DFT-LDA gives a rutile cell of 8 TiO₂ formula units with 2 Ti replaced with La and 1 O atom removed (lowest arrangement found, (110) film clamped to the lattice of SnO2, space group P1, the ideal rutile cell's axes a ≤ b) (remark: the same calculation in r2SCAN+rVV10 missed its lab check; the rutile cell is probably only metastable; the rutile cell is partly reconstructed; functionals disagree on how polar it is; for one orientation of the dopants; the film keeps a shear from its dopants' order; r2SCAN+rVV10 missed a lab check of how strain shifts anatase's soft mode; undoped rutile TiO2 comes out much too soft) a relative weight of the soft mode in the phonon part of the permittivity (E ∥ b) of 0.09.